Computed values

orthorhombic MoTeO₄ in Cmmm by WC -> density of states within about 0.2 eV of the Fermi level 0.301 states/eV per atom, spin polarisation near the Fermi level 74.06 %, largest spin moment on one atom 1.552 μB
trigonal K₂PtC₂ (potassium platinum carbide) in P3̄m1, +4.5% equibiaxial strain in (112̄0) by r²SCAN -> computed smallest direct gap 1.299 eV